With LAK on r2SCAN geometries, we obtain for a Ga atom (bonded to 6 O; to 5 O without the defect; 3.86 Å from the defect) at an O vacancy holding two H (charge 0; as two H on metals; the missing O was bonded to 3 Ga; nearest metals Ga at 1.7 Å, Ga at 1.9 Å, Ga at 2.1 Å, Ga at 2.9 Å and Ga at 3.2 Å) in Ga2O3 (amorphous) (remark: such values missed their lab check; a learned potential made the glass) a NQCC C_Q for Ga-71 of 29.5 MHz.
With LAK on r2SCAN geometries, we obtain for a Ga atom (bonded to 4 O; 3.90 Å from the defect) at an O vacancy (charge +2; the missing O was bonded to 3 In and 1 Zn; nearest metals In at 2.1 Å, In at 2.4 Å, Zn at 2.5 Å, In at 2.8 Å and Zn at 3.1 Å) in amorphous InGaZnO_x (In/Ga/Zn molar ratio 2/1/1) (remark: such values missed their lab check; a learned potential made the glass; includes a lasting rearrangement of the glass) a NQCC C_Q for Ga-71 of 14.9 MHz.
Calculations on a Ga atom (bonded to 4 O; 3.82 Å from the defect) at an O vacancy (charge 0; the missing O was bonded to 1 In and 2 Ga; nearest metals Ga at 1.5 Å, In at 1.9 Å, Ga at 2.7 Å, Zn at 3.2 Å and Zn at 3.3 Å) in amorphous InGaZnO4 of low density (4.75 g/cm³) with r²SCAN (remark: such values missed their lab check; a learned potential made the glass; the sign means little, as η is near 1) yield a NQCC C_Q for Ga-71 of 13.9 MHz and a quadrupolar asymmetry parameter ηQ of 0.92.
With r²SCAN, we obtain for a Ga atom (neighbours O at 1.81, 1.81 and 1.91 Å; H at 1.60 Å; nearest metal Zn at 2.72 Å; 1.6 Å from the defect) at an O vacancy holding two H (charge 0; as two H on metals; the missing O was bonded to 1 In, 2 Ga and 1 Zn; nearest metals Ga at 1.8 Å, Ga at 2.1 Å, In at 2.1 Å, Zn at 2.6 Å and Zn at 3.6 Å) in amorphous InGaZnO_x (In/Ga/Zn molar ratio 1/2/1) (remark: such values missed their lab check; a learned potential made the glass; the sign means little, as η is near 1) a NQCC C_Q for Ga-71 of -19.2 MHz and a quadrupolar asymmetry parameter ηQ of 0.99.
Calculations on a Ga atom (bonded to 4 O; 3.74 Å from the defect) at an O vacancy holding one H (charge +1; as H on metal; the missing O was bonded to 2 Ga and 1 Zn; nearest metals Ga at 2.0 Å, Ga at 2.0 Å, Zn at 2.9 Å, Ga at 3.2 Å and Ga at 3.3 Å) in amorphous InGaZnO_x (In/Ga/Zn molar ratio 1/3/2) with LAK on r2SCAN geometries (remark: such values missed their lab check; a learned potential made the glass) yield a NQCC C_Q for Ga-71 of -8.0 MHz.
With r2SCAN with semicore states, we obtain for a Ga atom (bonded to 4 O at 1.81 to 1.92 Å) in amorphous In-Ga-Zn oxide (In:Ga:Zn = 1:1:2) (defect-free, quenched sample 4) (remark: such values missed their lab check; a learned potential made the glass) a NQCC C_Q for Ga-71 of 29.3 MHz.
With HSE06 on r2SCAN geometries, we obtain for a Ga atom (bonded to 4 O; 2.59 Å from the defect) at interstitial H (charge -1; as H on metal; nearest metals Zn at 1.6 Å, Ga at 2.6 Å, Zn at 2.6 Å, Zn at 3.0 Å and Ga at 3.1 Å) in amorphous Ga-Zn oxide (Ga:Zn = 1:1) (remark: such values missed their lab check; a learned potential made the glass; usually not the lowest form at this charge; the sign means little, as η is near 1) a NQCC C_Q for Ga-71 of -10.9 MHz.
Calculations on a Ga atom (bonded to 4 O; 3.92 Å from the defect) at an O vacancy holding one H (charge -1; as H on metal; the missing O was bonded to 1 In and 2 Ga; nearest metals Ga at 1.4 Å, In at 1.9 Å, Ga at 2.1 Å, In at 3.4 Å and Ga at 3.5 Å) in amorphous InGaZnO_x (In/Ga/Zn molar ratio 1/4/1) with LAK on r2SCAN geometries (remark: such values missed their lab check; a learned potential made the glass; metals trap two of the electrons, and in HSE06 such forms are almost never as stable as charge +1) yield a NQCC C_Q for Ga-71 of 13.7 MHz.
With HSE06 on r2SCAN geometries, we obtain for a Ga atom (bonded to 4 O at 1.81 to 1.91 Å) in amorphous InGaZnO_x (In/Ga/Zn molar ratio 3/1/1) (defect-free, quenched sample 3) (remark: such values missed their lab check; a learned potential made the glass) a NQCC C_Q for Ga-71 of 17.4 MHz.
With HSE06 on r2SCAN geometries, we obtain for a Ga atom (bonded to 4 O; 3.39 Å from the defect) at interstitial H (charge +1; as a hydroxyl; nearest metals Ga at 2.3 Å, Ga at 2.4 Å, Ga at 2.5 Å, Ga at 2.8 Å and Ga at 3.4 Å) in amorphous In-Ga-O with In:Ga = 1:5 (remark: such values missed their lab check; a learned potential made the glass; includes a lasting rearrangement of the glass) a NQCC C_Q for Ga-71 of 17.4 MHz.
Calculations on a Ga atom (bonded to 5 O; 3.71 Å from the defect) at interstitial H (charge +1; as a hydroxyl; nearest metals Ga at 2.4 Å, Ga at 2.6 Å, Ga at 2.6 Å, Ga at 2.8 Å and Ga at 3.4 Å) in amorphous Ga-Zn-O with Ga:Zn = 5:1 with r²SCAN (remark: such values missed their lab check; a learned potential made the glass; includes a lasting rearrangement of the glass) yield a NQCC C_Q for Ga-71 of 23.4 MHz and a quadrupolar asymmetry parameter ηQ of 0.35.
With HSE06 on r2SCAN geometries, we obtain for a Ga atom (bonded to 5 O; 3.88 Å from the defect) at interstitial H (charge -1; as H on metal; nearest metals Zn at 1.8 Å, In at 1.8 Å, Ga at 2.5 Å, Ga at 3.1 Å and In at 3.2 Å) in amorphous InGaZnO_x (In/Ga/Zn molar ratio 2/2/1) (remark: such values missed their lab check; a learned potential made the glass; usually not the lowest form at this charge) a NQCC C_Q for Ga-71 of 16.5 MHz.
Calculations on a Ga atom (bonded to 4 O at 1.81 to 1.89 Å) in amorphous InGaZnO_x (In/Ga/Zn molar ratio 4/2/3) (defect-free, quenched sample 4) with HSE06 on r2SCAN geometries (remark: such values missed their lab check; a learned potential made the glass) yield a NQCC C_Q for Ga-71 of -19.6 MHz.
Calculations on a Ga atom (bonded to 4 O at 1.81 to 1.92 Å) in amorphous In-Ga-O with In:Ga = 1:1 (defect-free, quenched sample 4) with r2SCAN with semicore states (remark: such values missed their lab check; a learned potential made the glass) yield a NQCC C_Q for Ga-71 of 23.0 MHz.
Calculations on a Ga atom (bonded to 5 O at 1.87 to 2.02 Å) in amorphous In-Ga oxide (In:Ga = 3:1) (defect-free, quenched sample 1) with r2SCAN with semicore states (remark: such values missed their lab check; a learned potential made the glass) yield a NQCC C_Q for Ga-71 of 18.0 MHz.
With LAK on r2SCAN geometries, we obtain for a Ga atom (neighbours O at 1.77, 1.82 and 1.83 Å; H at 1.67 Å; nearest metal Zn at 2.86 Å; 1.67 Å from the defect) at an O vacancy holding one H (charge -1; as H on metal; the missing O was bonded to 1 In, 1 Ga and 2 Zn; nearest metals Zn at 1.9 Å, Ga at 1.9 Å, In at 2.2 Å, Zn at 2.3 Å and Zn at 3.4 Å) in amorphous InGaZnO_x (In/Ga/Zn molar ratio 5/1/6) (remark: such values missed their lab check; a learned potential made the glass; it may ionize in a larger cell; metals trap two of the electrons, and in HSE06 such forms are almost never as stable as charge +1) a NQCC C_Q for Ga-71 of 25.7 MHz and a quadrupolar asymmetry parameter ηQ of 0.43.